Q: What does CAM-B3LYP give for BaCa2MgSi2O8 (P-3)?
A: The calculated band-gap energy is 10.24 eV.

Task: estimate the r2SCAN+D4 result for Cs2K3NaH4F2 (C2).
Answer: lowest zone-center optical phonon frequency (negative if imaginary) -38.06 cm⁻¹, average ε∞ 2.489 and mean long-wavelength refractive index 1.578

Q: What does rev-vdW-DF2+SOC give for La2Mn2O3S2 (I4/mmm) (remark: not the ground state)?
A: The mean density of states in a window of roughly ±0.2 eV centred on EF is 0.319 states/eV per atom, the largest atomic spin magnetic moment is 4.106 μ_B and the largest absolute orbital contribution to an atom's magnetic moment is 0.004 μ_B.

Q: What does PBEsol give for SrCuAs (P63/mmc)?
A: The average volume per atom is 21.7 Å³/atom.

Q: What does r2SCAN give for wurtzite ZnTe (+1.5% biaxial (10-10) strain at constant perpendicular cell length)?
A: The elastic strain energy is 4.588 meV/atom and the mean in-plane stress (negative in compression) is 1.657 GPa.

Task: estimate the r2SCAN result for SiGe (Cm) (at 3 GPa).
Answer: average volume per atom 20.7 Å³/atom

Q: What does PBEsol give for Mg4TaVAs6 (Cm)?
A: The average volume per atom is 25.4 Å³/atom.

Task: estimate the GW (G0W0 from r2SCAN) result for Ag2HgGeTe3S (Cm).
Answer: calculated band-gap energy 0.65 eV

Task: estimate the SOGGA result for NaLu2NbO6 (R3).
Answer: average ε∞ 4.313, mean long-wavelength refractive index 2.077 and birefringence n∥ − n⊥ relative to the optic axis -0.058

Q: What does SCAN give for Li2Mg2SbAs (P4mm)?
A: The harmonic mean of the directional hole effective masses is 0.399 m₀.

Task: estimate the DD-RSH-CAM result for Rb2Na2STe (P4mm) (with the lattice vectors of Cs2Na2STe).
Answer: calculated band-gap energy 3.30 eV

Q: What does AM05 give for Ba2SrAs2 (P-3m1)?
A: The lowest zone-center optical phonon frequency (negative if imaginary) is 70.08 cm⁻¹.

Task: estimate the r2SCAN+D3(BJ) result for Al4Se3SCl4 (P1) (remark: doubtful).
Answer: me* 0.44 m₀

Q: What does PBEsol give for Ca3ZnAl3Ge2 (P-62m)?
A: The enthalpy of formation is -0.49 eV atom⁻¹.

Q: What does PBEsol give for Sc2GeSe (R-3m) (+2.25% [0001]/[1-100] shear strain) (remark: without LO-TO splitting)?
A: The ω_max(Γ) is 264 cm⁻¹.

Q: What does PBEsol give for CdSnSe2 (P4/mmm) (on the lattice of CdPbSe2)?
A: The mean density of states in a window of roughly ±0.2 eV centred on EF is 0.195 states/eV per atom and the average vF is 7.210 10⁵ m/s.